First-principles data

We ran SevenNet-l3i5 (machine-learned potential) on TiMoN2 (P-6m2, no. 187) and found that its wavenumber of the lowest-lying optical phonon at the Brillouin zone centre (negative if imaginary) is 127.8 cm^-1.

We ran PBE+D3(BJ) on a sheet of MoWSe4 (C2/m) (2 layers) and found that its cleaving energy is 0.59 J/m^2.

When an aluminum substitutional on tin (AlSn) in Th2Sn3Bi3 (R-3m, no. 166) (1 out of 12) is calculated with GGA-PBEsol, the substitutional energy is 0.44 eV.

When InAlSb2(11-20) (R3m, no. 160) (thickness t = 11.1 Å) is calculated with HSE06@PBE, the CBM depth below vacuum is 3.92 eV.

When a (001) film of TiO2 (about 14 Å thick, with Se for the outermost O) is calculated with LDA, the E_vac − E_VBM is 6.82 eV.

When a (100) slab of iridium monosilicide (~8 Å thick, outermost Si replaced by Al) is calculated with GGA-PBE, the mean nearest-neighbour (NN) spacing is 2.427 Å, the distance between the outermost atomic planes is 7.593 Å and the nearest-neighbor distance between a substituted site and the rest of the film is 2.493 Å.

When tetragonal palladium(II) fluoride(0 0 1) (thickness t = 8.7 Å) is calculated with LDA, the work function Φ is 5.85 eV.

In the lab, SiO2 (amorphous) shows an ionisation energy of 9.4 eV. When the (110) surface of orthorhombic tridymite (SiO2) (C2221) (4.4 Å film) is calculated with HSE, the E_vac − E_VBM is 9.62 eV.

We ran r²SCAN on Ge substituting for Al (site 6 of 6) in TaNb2MoAl12 (Pmmm) (4.17% Ge) and found that its density of states within about 0.4 eV of the Fermi energy is 0.299 states/eV per atom.

When rutile vanadium dioxide(1 0 0) (thickness t = 11.3 Å) is calculated with GGA-PBE (remark: doubtful: it includes the strain energy of another functional's geometry), the surface formation energy is 0.60 J/m^2.

We ran PET-OMat-S (machine-learned potential) on HZO (P21, no. 4) and found that its volume per atom is 11.4 Å³/atom.

Experimentally, Ge3N4 (phase not stated) has a formation enthalpy of -15.1 kcal/mol (298 K). When beta-germanium nitride (P63/m, no. 176) is calculated with GGA-PBEsol (remark: doubtful), the enthalpy of formation is -0.14 eV atom⁻¹.

When AuBiTe4(1 0 0) (P2/m, no. 10) (thickness t = 5.9 Å) is calculated with GGA-PBEsol, the mean nearest-neighbour (NN) spacing is 2.826 Å, the film thickness measured between the outermost atomic centers is 3.450 Å and the minimum distance between any two atoms is 2.763 Å.

We ran HSE06@PBE on SnGeSeTe (Cm, no. 8) and found that its calculated band gap is 0.27 eV.

We ran r²SCAN on the (001) surface of WIrO4 (P21/c) (10.4 Å film) and found that its calculated band gap is 0.00 eV.

When an indium substitutional on silicon (InSi) (next to 1 Ge and 3 Si) in GeSi3 (P-6m2, no. 187) (1 out of 24) is calculated with GGA-PBEsol, the substitutional energy is 1.01 eV.